Calculated properties

r2SCAN+rVV10 predicts that EuCl2·2H2O [C2/c] has a magnetic moment at the Eu site of 6.82 μB.